Computed values

Q: What does r2SCAN meta-GGA give for the 197Au Mössbauer spectrum of TbAu3Al7 [R-3c]?
A: The Au quadrupole splitting is -0.72 mm/s, the electric field gradient V_zz at Au is -6.10 ×10²¹ V/m² and the Au-site field-gradient asymmetry parameter is 0.86.

Q: What does r²SCAN with HSE06 band edges give for a Gd dopant on a Rb site in O5PRbTi [Pna2_1] (site 4a at 0.12 0.78 0.25, in the growth that favours it most) (remark: further charges may be stable)?
A: The defect formation enthalpy with the Fermi energy at midgap is -0.99 eV.

Task: estimate the r²SCAN+rVV10 with HSE06 band edges result for interstitial Te in Mg4TeSe3 [R3m] (in the growth that favours it most) (remark: further charges may be stable).
Answer: formation energy in the -2 charge state with the Fermi level at the valence band maximum 5.79 eV

Task: estimate the HSE06 + spin-orbit coupling result for p-type conduction in O3RbV [Pbcm] (remark: The holes are so heavy that they may hop rather than move in bands, which the calculation assumes).
Answer: Seebeck coefficient S at T = 600 K and doping concentration 1e+18 cm⁻³ 859 uV/K, Seebeck coefficient S at T = 600 K and doping concentration 1e+19 cm⁻³ 660 uV/K, Seebeck coefficient S at T = 600 K and doping concentration 1e+20 cm⁻³ 462 uV/K and Seebeck coefficient S at T = 600 K and doping concentration 1e+21 cm⁻³ 264 uV/K